Simulation summary

When a Cl atom (bonded to In) of intact adsorbed InCl3 on (2×2)-O_hcp/Ru(0001) at θ_O = 0.25 (coverage 0.99 × 10¹⁴ cm⁻²) is calculated with r2SCAN on r2SCAN+rVV10 geometries (remark: partly dissociated, with a bond stretched by over 18%; at best metastable, as a reacted form is lower), the ground-state Bader charge of Cl is -0.53 e, the Bader charge of Cl with the core hole (hole charge included) is 0.07 e and the adsorbate's uptake of Bader electrons in response to core ionisation (overstates the charge transfer) is 0.71.
We ran r2SCAN-D4//ωB97X-D3(BJ) on gaseous SiH(NHtBu) (name: (tert-butylamido)hydridosilicon) (remark: not checked against measurements) and found that its ionization energy without geometry relaxation is 8.07 eV and its adiabatic ionization potential is 7.67 eV.